crystal; system; functional; remark; result
gaseous NbF5(NCMe); name: (acetonitrile)pentafluoroniobium; binary-encounter-Bethe (BEB) theory on Hartree-Fock orbitals with an ωB97M-V threshold; "not checked against measurements; its ionization threshold is unsure"; "peak value of the total electron ionisation cross-section Q_ion 13.1 Å²; electron energy at the ionization cross section maximum 111 eV"
gaseous Sn(NEtMe); name: (ethylmethylamido)tin; binary-encounter-Bethe (BEB) theory on Hartree-Fock orbitals with an ωB97M-V threshold; this method missed its lab check; peak value of the total electron ionisation cross-section Q_ion 15.1 Å²